Computed values

- GaAl4P2As3 in Cm, In incorporated on the Al sublattice (site 3 of 4), 1-in-12 replacement: PBEsol energy of substitution 0.6 eV
- D0c Pt3Al, W incorporated on the Pt sublattice (site 1 of 2), 1-in-24 replacement: rMS-RPBEl (remark: doubtful) energy of substitution 1.2 eV
- La5Si3O in P63/mcm, N substituting for O, 1 in 4: HSE06 energy of substitution 3.0 eV
- MgZn3Se4 in P-43m, Te incorporated on the Se sublattice, 1-in-16 replacement: SevenNet-l3i5 (machine-learned potential) energy of substitution 0.7 eV
- trirutile-type MgBi2O6, S incorporated on the O sublattice (site 1 of 2), 1-in-24 replacement: PBEsol energy of substitution 2.7 eV
- FePt2Ni in P4/mmm, Co incorporated on the Fe sublattice, 1-in-8 replacement: r2SCAN energy of substitution 0.6 eV
- TaMo3Se8 in Imm2, Nb substituting for Mo (site 2 of 2), 1 in 6: r2SCAN+D3(BJ) energy of substitution -0.7 eV
- Zr4GaSi in I422, Li incorporated on the Ga sublattice, 1-in-4 replacement: HSE06 energy of substitution 2.5 eV
- MgYAg6 in C2/m, Lu incorporated on the Y sublattice, 1-in-4 replacement: HSE06 energy of substitution 0.0 eV
- Cs3RbS2 in P-4m2, Se substituting for S, 1 in 16: r2SCAN energy of substitution -0.1 eV
- ramsdellite-type TiO2, Te incorporated on the Ti sublattice, 1-in-16 replacement: HSE06 energy of substitution 7.8 eV
- TaSi2 in P3_112, Ir incorporated on the Si sublattice, 1-in-18 replacement: vdW-DF-cx (remark: doubtful: it includes the strain energy of another functional's geometry) energy of substitution 1.1 eV
- MgP2 in Cmce, Sb incorporated on the P sublattice (3-fold site), 1-in-48 replacement: r2SCAN energy of substitution 1.0 eV
- ScTe in P63/mmc, N substituting for Te (site 2 of 2), 1 in 16: PBEsol (remark: doubtful) energy of substitution 0.9 eV
- La3Sb in Pm-3m, Si incorporated on the Sb sublattice, 1-in-8 replacement: SG4 (remark: doubtful: it includes the strain energy of another functional's geometry) energy of substitution 1.3 eV
- HfTi4NbN6 in P4/mmm, Mn incorporated on the Ti sublattice (site 2 of 2), 1-in-16 replacement: MACE-MPA-0 (machine-learned potential) energy of substitution 3.3 eV